Computed values

Q: What does PET-OMAD-S (machine-learned potential) give for hexagonal Zr<sub>3</sub>VC<sub>2</sub>N<sub>2</sub> (P-6m2, No. 187)?
A: The bulk elastic modulus is 242 GPa.

Task: estimate the DFT-LDA result for trigonal TiAl<sub>2</sub>Si<sub>2</sub> (P-3m1, No. 164).
Answer: E<sub>f</sub> -0.14 eV atom⁻¹